{"compound": "individual B atom on the (100) surface of Rh", "method": "r2SCAN+rVV10", "remark": "this method missed its lab check on barriers; the saddle lies beneath the surface; the program warned about an electronic state", "lowest hopping diffusion barrier [eV]": 1.344}
{"compound": "lone Mn adatom on biaxially stretched single-layer WSe2 (1.5% tensile strain)", "method": "GGA-PBEsol", "remark": "the same calculation in r2SCAN+rVV10 missed its lab check on barriers; a closer site of lower spin may have been missed", "lowest hopping diffusion barrier [eV]": 0.277}
{"compound": "atomic Ag on a single SnS2 sheet (1T polytype, isolated adatom)", "method": "r2SCAN+rVV10", "remark": "this method missed its lab check on barriers; may depend on the cell and k-mesh", "lowest hopping diffusion barrier [eV]": 0.293}
{"compound": "individual Sn atom on the (100) surface of Ni", "method": "RPBE", "remark": "the same calculation in r2SCAN+rVV10 missed its lab check on barriers", "lowest hopping diffusion barrier [eV]": 0.447}
{"compound": "individual Fe atom on the (10-10) surface of Ru", "method": "RPBE", "remark": "the same calculation in r2SCAN+rVV10 missed its lab check on barriers; the slab's magnetism may be an artefact", "lowest hopping diffusion barrier [eV]": 0.259, "E_d (hopping, second easiest direction) [eV]": 0.948}
{"compound": "isolated Sb_ad on H:Si(100)-(2×1) (one Si–H bond per dimer atom)", "method": "HSE06//r2SCAN+rVV10", "remark": "the same calculation in r2SCAN+rVV10 missed its lab check on barriers", "lowest hopping diffusion barrier [eV]": 1.946, "E_d (hopping, second easiest direction) [eV]": 2.016}
{"compound": "a single O adatom on Re(0001)", "method": "GGA-PBEsol", "remark": "the same calculation in r2SCAN+rVV10 missed its lab check on barriers", "lowest hopping diffusion barrier [eV]": 0.884}
{"compound": "individual C atom on the (100) surface of Ag", "method": "RPBE", "remark": "the same calculation in r2SCAN+rVV10 missed its lab check on barriers; the saddle lies beneath the surface", "lowest hopping diffusion barrier [eV]": 0.675}
{"compound": "a single Si adatom on Mo(100)", "method": "RPBE", "remark": "the same calculation in r2SCAN+rVV10 missed its lab check on barriers", "lowest hopping diffusion barrier [eV]": 1.524, "E_d (hopping, second easiest direction) [eV]": 1.879, "E_exch, barrier for swapping with a top-layer atom [eV]": 1.806}
{"compound": "one ruthenium adatom on a 1×1 commensurate silver overlayer two atomic layers thick on Pt(111)", "method": "RPBE", "remark": "not checked against measurements; the added element's arrangement is assumed", "lowest hopping diffusion barrier [eV]": 0.064}
{"compound": "single aluminum adatom on titanium (0001) subjected to 1.5% in-plane biaxial compression", "method": "GGA-PBEsol", "remark": "not checked against measurements; the program warned about an electronic state", "lowest hopping diffusion barrier [eV]": 0.030}
{"compound": "single tungsten adatom on the (100) surface of copper with quarter-monolayer nitrogen coverage", "method": "r2SCAN+rVV10", "remark": "not checked against measurements; the adatom is metastable, as it's lower once it enters or rearranges the surface; the added element's arrangement is assumed", "lowest hopping diffusion barrier [eV]": 1.640}